According to r2SCAN meta-GGA, Ce2O9Sr6 [Cmcm, no. 63] has an atomic volume of 17.1 Å3/atom.
At the r2SCAN meta-GGA level, a (331) slab of As4BF4O6Rb [F-43m, no. 216] (remark: perhaps lowered by a distortion) shows a surface energy γ of 0.04 J/m^2.
At the r2SCAN meta-GGA level, TaMoAu [C2/m] shows a compression modulus of 201 GPa.
According to r2SCAN+rVV10, Al2As4CdGe [I-4, no. 82] has a computed smallest valence-to-conduction band separation at the same k-point of 0.76 eV.
At the r2SCAN meta-GGA level, CuSiSr [P63/mmc, no. 194] (slab: large) (remark: −1.08 eV on another face) shows a N2 adsorption energy using the regularized-restored SCAN (r²SCAN) functional of -0.39 eV.
According to DFT-LDA, ordered W0.5Mo0.5B [I41md, no. 109] has an atomic volume of 10.0 Å3/atom.
At the HSE06 hybrid DFT level, Gd6O(CO3)6(OH)4 [P3, no. 143] shows a computed bandgap energy of 6.00 eV.
According to r2SCAN meta-GGA, a (0001) slab of C14LiO9Ta5Ti16 [P31m, no. 157] has a surface energy γ of 0.28 J/m^2.
At the r2SCAN meta-GGA level, FeIrTa6 [Pm-3, no. 200] shows a magnetization M of 0.00 μB per atom.
At the spin-polarised G₀W₀@r2SCAN (with r2SCAN+U's spin-orbit coupling added) level, F7HfNi [P21, no. 4] (start: r²SCAN) shows a QP gap Eg (G0W0/r2SCAN, with spin-orbit interaction) of 2.13 eV, a splitting between majority- and minority-spin CBMs in r²SCAN-based G0W0 with spin-orbit interaction of 4.89 eV and an energy of the lowest unoccupied d level above the conduction band minimum (G0W0 on r2SCAN, with SOC) of 0.00 eV.
According to r2SCAN+rVV10, a (10-10) slab of Ge2Ir3Pt7 [P3m1, no. 156] has a surface energy γ of 1.92 J/m^2.
At the r2SCAN with spin-orbit coupling, by independent particles and with the shift to HSE06's gap, at long wavelengths level, Pb3O2(OH)2 [P-421c] (gap: HSE06, wavelength: 589, thickness: 500) shows a static refractive index (independent-particle approximation with spin-orbit coupling) of 2.19 and a zero-frequency IPA birefringence including spin–orbit interaction of 0.035.